Crystal	Symmetry	Theory	Remark	Result
ZnLa2N2	I4/mmm	HSE06	-	density of states within about 0.4 eV of the Fermi level 0.262 states/eV per atom; highest zone-centre vibration of the computed cell 476.9 cm⁻¹
TaFePtPd	I-4m2	PET-OMat-S (machine-learned potential)	without LO-TO splitting	highest zone-center phonon 187 cm⁻¹